Cadmium-site tantalum in CdTe (net spin 1 μB at charge +2 and 2 μB at charge +1) was studied in DD-r2SCAN, where its mass-weighted displacement ΔQ between the charge states (+2/+1) equals 3.00 amu^½ Å and its largest displacement of an atom between the charge states (+2/+1) equals 0.08 Å.
Within r2SCAN ΔSCF, sulfur-site nitrogen neighboring molybdenum-site tungsten in molybdenite (MoS2) in P6_3/mmc, no. 194 (2H polytype, at the measured lattice, charge -1, atom: N with 1 W at 2.01 Å and 2 Mo at 2.03 Å, part of the defect) (remark: such values missed their lab check) is found to have a core-level N 1s binding-energy shift (relative to N on S's site at charge -1) of 0.01 eV, an initial-state part of the N 1s shift (relative to N on S's site at charge -1) of -0.05 eV and a final-state (screening) part of the N 1s shift (relative to N on S's site at charge -1) of 0.06 eV.